1. CoCuAl12 [R-3]: r2SCAN electronic density of states near the Fermi level (within about 0.4 eV) 0.382 states/eV per atom
2. AlGaSe<sub>2</sub>Te [R3m]: HSE06+D3(BJ) calculated smallest valence-to-conduction band gap at the same k-point 0.782 eV
3. RuPb<sub>2</sub> [P4/mmm]: LDA electronic density of states near the Fermi level (within about 0.2 eV) 0.634 states/eV per atom, ⟨v<sub>F</sub>⟩ 3.485 10⁵ m/s, VRH shear modulus G 18.16 GPa, Hill-averaged Young's modulus 50.56 GPa, elastic modulus C<sub>11</sub> 150.1 GPa, elastic modulus C<sub>12</sub> 67.10 GPa
4. Ga<sub>2</sub>TeSe [P-6m2]: MACE-MPA-0+D3(BJ) (machine-learned potential) (remark: without LO-TO splitting) highest phonon wavenumber at q = 0 (without LO–TO splitting) 262 cm-1